Simulation summary

Na3UF7 (space group Cm) by r²SCAN+U => heat of formation -3.45 eV atom⁻¹
Y4Au5In (space group P4/mmm) by r2SCAN meta-GGA => heat of formation -0.81 eV atom⁻¹
C2H6ClNO4S2 (space group P21/c) by r²SCAN+rVV10 => heat of formation -0.48 eV atom⁻¹
KNaNpO3 (space group P21/m) by r²SCAN+U => heat of formation -2.60 eV atom⁻¹
Zr6GeTe2 (space group P-62m) by r2SCAN meta-GGA => heat of formation -0.72 eV atom⁻¹
C28H40O2 (space group P-1) by r²SCAN+rVV10 => heat of formation -0.14 eV atom⁻¹
Mn2FeB2 (space group P4/mbm) by r2SCAN meta-GGA => heat of formation -0.34 eV atom⁻¹
Rh3IrIn4 (space group P4/mmm) by r2SCAN meta-GGA => heat of formation -0.43 eV atom⁻¹
Sc2AgAl3 (space group P-6m2) by r2SCAN meta-GGA => heat of formation -0.43 eV atom⁻¹
V2Pd8Zn (space group C2/m) by r2SCAN meta-GGA => heat of formation -0.29 eV atom⁻¹
Y2Ni3AlSi4 (space group P-4m2) by r2SCAN meta-GGA => heat of formation -0.82 eV atom⁻¹
Ca3AlP3 (space group Pnma) by r2SCAN meta-GGA => heat of formation -1.28 eV atom⁻¹